nickel platinum silicide Ni₈PtSi₃ (space group P1), far configuration by DFT-HSE06 → density of states within about 0.4 eV of the Fermi level 0.362 states/eV per atom